Simulation summary

Formula, Space group, System, Theory, Remark, Result
Al3Zr, I4/mmm, "interstitial F next to a vacancy of Zr, D023 structure", r2SCAN + defect scattering theory, not checked against measurements, residual resistivity in the dilute limit (averaged over directions) 61.5 μΩ cm per at.%; residual resistivity in the dilute limit (along a) 46.0 μΩ cm per at.%; residual resistivity in the dilute limit (along c) 92.6 μΩ cm per at.%
orthorhombic intermetallic ZrAl, Cmcm, C in an interstitial position adjacent to a Zr vacancy, r2SCAN + defect scattering theory, "not checked against measurements; only metastable, as the same atoms are lower as a pair", residual resistivity in the dilute limit (averaged over directions) 51.4 μΩ cm per at.%; residual resistivity in the dilute limit (along a) 22.4 μΩ cm per at.%; residual resistivity in the dilute limit (along b) 74.0 μΩ cm per at.%; residual resistivity in the dilute limit (along c) 57.8 μΩ cm per at.%
orthorhombic intermetallic Al6Re, Cmcm, "C_Al-derived rearranged defect, initially on the 8e Al site", RPBE + defect scattering theory, "not checked against measurements; only the initial slope, as a whole at.% may add far less; a host atom left its site as it relaxed; another form has nearly the same energy", residual resistivity in the dilute limit (averaged over directions) 101 μΩ cm per at.%
orthorhombic platinum silicide (PtSi), Pnma, N at a vacancy of Pt near Pt on Si's site, PBEsol + defect scattering theory, "not checked against measurements; the crystal distorts easily, so it may depend on the cell; may depend on the cell's size", residual resistivity in the dilute limit (averaged over directions) 59.6 μΩ cm per at.%; residual resistivity in the dilute limit (along a) 55.0 μΩ cm per at.%; residual resistivity in the dilute limit (along b) 55.7 μΩ cm per at.%; residual resistivity in the dilute limit (along c) 68.1 μΩ cm per at.%